Calculated properties

Formula & Symmetry & Case & Theory & Remark & Result & experiment \\
\hline
rhombohedral gold iridium sulfide (AuIrS2) & R-3m & +2% uniaxial strain along [0001] & r²SCAN-L & - & strain energy 5.285 meV/atom; uniaxial stress (+ tensile, − compressive) 4.420 GPa & - \\
orthorhombic cesium vanadium telluride (CsVTe3) & C222_1 & - & r²SCAN & - & mean atomic volume 35.3 Å³/atom & - \\
2H-zinc selenide & - & - & PBEsol & - & incompressibility 65 GPa & ZnSe (zincblende, F-43m): bulk modulus = 62 GPa (ultrasonic) \\
monoclinic K2ZnCdSTe2 & Cm & - & PBEsol & - & orientationally averaged electronic relative permittivity εr,∞ 5.996; n_avg (long-wavelength limit, mean over directions) 2.449 & - \\
rhombohedral lead molybdenum oxide (Pb3MoO6) & R-3 & - & PBEsol & doubtful & orientationally averaged electronic relative permittivity εr,∞ 8.980; n_avg (long-wavelength limit, mean over directions) 2.997 & - \\
Nb5Ni & Cmmm & -2% biaxial strain in the (001) plane & PBEsol+DMFT & - & largest persistent d-electron local moment in the paramagnet 0.137 μB; largest equal-time local magnetic moment of any d shell 1.749 μB; quasiparticle mass renormalisation 1.171 & - \\
trigonal GaSiO3 & P-31m & +1.5% shear strain between [0001] and [11-20] & HSE06 & - & calculated E_gap 5.44 eV & - \\
tetragonal Cs2Li4Br5Cl & I-42m & - & PET-OMAD-S (machine-learned potential) & - & mean atomic volume 28.1 Å³/atom & - \\
tetragonal silver zinc phosphate & I-4 & +1.6% biaxial strain in the (001) plane, other dimensions held & r²SCAN & without LO-TO splitting & top zone-centre optical mode 1004 1/cm & - \\
orthorhombic Cd2MgSe2Te & Immm & - & PBEsol & - & N(E) within ~0.2 eV of EF 0.131 states/eV per atom & - \\
trigonal calcium silver selenide (CaAg2Se2) & P-3m1 & - & LDA & - & hole effective mass (harmonic mean over directions) 0.185 m₀; Hill-averaged shear modulus GH 26.21 GPa; Young's modulus (Voigt–Reuss–Hill average) 69.74 GPa; elastic constant C11 108.2 GPa; elastic constant C12 55.01 GPa & - \\
Ba3NBi & P63/mmc & - & HSE06 & - & formation energy from the elements -0.91 eV atom⁻¹ & - \\